DFT results

crystal & case & functional & result \\
\hline
an isolated pair of neutral Be and Sc atoms & lowest electronic state found, spin-unrestricted & scalar-relativistic r²SCAN & ⟨S²⟩(R = 1.3 Å) 0.79; ⟨S²⟩(R = 1.4 Å) 0.81; ⟨S²⟩(R = 1.5 Å) 0.82; ⟨S²⟩(R = 1.6 Å) 3.86; ⟨S²⟩(R = 1.8 Å) 3.81; ⟨S²⟩(R = 2 Å) 3.79 \\
free pair of neutral ruthenium and cadmium atoms & spin treatment: unrestricted, state: lowest found & scalar-relativistic r²SCAN & ⟨S²⟩(R = 0.35 Å) 6.03; ⟨S²⟩(R = 0.4 Å) 6.03; ⟨S²⟩(R = 0.45 Å) 6.04; ⟨S²⟩(R = 0.5 Å) 6.05; ⟨S²⟩(R = 0.6 Å) 0.00; ⟨S²⟩(R = 0.7 Å) 0.00 \\
free pair of neutral argon and lead atoms & spin treatment: unrestricted, state: lowest found & scalar-relativistic r²SCAN & ⟨S²⟩(R = 2.2 Å) 2.01; ⟨S²⟩(R = 2.4 Å) 2.01; ⟨S²⟩(R = 2.6 Å) 2.01; ⟨S²⟩(R = 2.8 Å) 2.01; ⟨S²⟩(R = 3 Å) 2.00 \\
an isolated pair of neutral Si and Cl atoms & lowest electronic state found, spin-unrestricted & scalar-relativistic r²SCAN & ⟨S²⟩(R = 0.9 Å) 0.78; ⟨S²⟩(R = 1 Å) 0.77; ⟨S²⟩(R = 1.1 Å) 0.76; ⟨S²⟩(R = 1.2 Å) 0.76; ⟨S²⟩(R = 1.3 Å) 0.76; ⟨S²⟩(R = 1.4 Å) 0.76 \\
free pair of neutral nitrogen and thallium atoms & spin treatment: unrestricted, state: lowest found & scalar-relativistic r²SCAN & ⟨S²⟩(R = 0.2 Å) 0.00; ⟨S²⟩(R = 0.25 Å) 0.00; ⟨S²⟩(R = 0.3 Å) 0.00; ⟨S²⟩(R = 0.35 Å) 0.00; ⟨S²⟩(R = 0.4 Å) 0.00; ⟨S²⟩(R = 0.45 Å) 0.00 \\
isolated neutral Cs–Cs atom pair & spin treatment: unrestricted, state: lowest found & scalar-relativistic r²SCAN & ⟨S²⟩(R = 1.4 Å) 2.01; ⟨S²⟩(R = 1.5 Å) 6.01; ⟨S²⟩(R = 1.6 Å) 6.01; ⟨S²⟩(R = 1.8 Å) 0.00; ⟨S²⟩(R = 2 Å) 0.00; ⟨S²⟩(R = 2.2 Å) 0.00 \\
free pair of neutral silicon and vanadium atoms & spin treatment: unrestricted, state: lowest found & scalar-relativistic r²SCAN & ⟨S²⟩(R = 0.15 Å) 0.76; ⟨S²⟩(R = 0.2 Å) 0.91; ⟨S²⟩(R = 0.25 Å) 0.77; ⟨S²⟩(R = 0.3 Å) 3.75; ⟨S²⟩(R = 0.35 Å) 3.75; ⟨S²⟩(R = 0.4 Å) 0.76 \\
free pair of neutral iridium and gold atoms & spin treatment: unrestricted, state: lowest found & scalar-relativistic r²SCAN & ⟨S²⟩(R = 1.6 Å) 2.10; ⟨S²⟩(R = 1.8 Å) 2.16; ⟨S²⟩(R = 2 Å) 2.04; ⟨S²⟩(R = 2.2 Å) 2.03; ⟨S²⟩(R = 2.4 Å) 2.03 \\
free pair of neutral beryllium and thallium atoms & spin treatment: unrestricted, state: lowest found & scalar-relativistic r²SCAN & ⟨S²⟩(R = 1 Å) 3.76; ⟨S²⟩(R = 1.1 Å) 3.76; ⟨S²⟩(R = 1.2 Å) 3.76; ⟨S²⟩(R = 1.3 Å) 3.76; ⟨S²⟩(R = 1.4 Å) 3.76; ⟨S²⟩(R = 1.5 Å) 3.76 \\
free pair of neutral calcium and technetium atoms & spin treatment: unrestricted, state: lowest found & scalar-relativistic r²SCAN & ⟨S²⟩(R = 0.25 Å) 3.77; ⟨S²⟩(R = 0.3 Å) 3.77; ⟨S²⟩(R = 0.35 Å) 8.75; ⟨S²⟩(R = 0.4 Å) 0.76; ⟨S²⟩(R = 0.45 Å) 0.76; ⟨S²⟩(R = 0.5 Å) 0.75 \\
an isolated pair of neutral Ni and Sb atoms & lowest electronic state found, spin-unrestricted & scalar-relativistic r²SCAN & ⟨S²⟩(R = 2.2 Å) 3.76 \\
free pair of neutral carbon and silicon atoms & spin treatment: unrestricted, state: lowest found & scalar-relativistic r²SCAN & ⟨S²⟩(R = 0.7 Å) 0.00; ⟨S²⟩(R = 0.8 Å) 0.00; ⟨S²⟩(R = 0.9 Å) 0.00; ⟨S²⟩(R = 1 Å) 0.00; ⟨S²⟩(R = 1.1 Å) 0.00; ⟨S²⟩(R = 1.2 Å) 0.26 \\